Calculated properties

- Fe2Mn5 (C2/c), (001) surface, 6.2 Å thick: PBEsol+SOC (remark: doubtful) density of states within about 0.2 eV of the Fermi level 1.309 states/eV per atom, largest spin moment on one atom 3.035 μB, largest orbital moment on one atom, in size 0.055 μB
- Pt4S4Se3Te (Pm), Bi_{S} (site 3 of 4), site fraction 1/8: rVV10 density of states within about 0.4 eV of the Fermi level 0.318 states/eV per atom
- SeTe3W2, Sb_{Te} (site 1 of 3) in a sheet, site fraction 1/18: optPBE-vdW (remark: doubtful) work function 4.9 eV
- TiMoS2Se2 (Pm): DFT-LDA density of states within about 0.4 eV of the Fermi level 0.268 states/eV per atom
- AgBS2 (I-42d): r²SCAN bulk modulus 99 GPa
- MgHgZn2Te4 (P3m1): DD-PBE0+SOC calculated widest gap near the Fermi level 0.906 eV, calculated gap between filled and empty levels 0.906 eV
- corundum-type diindium trioxide (R-3c), (0001) surface, 7.3 Å thick: GGA-PBEsol surface energy 1.1 J/m2
- RuCo2Ni2Al5 (Cm), Rh substituting for Co (14-fold site), 1 in 6: HSE (remark: doubtful) substitution energy -1.6 eV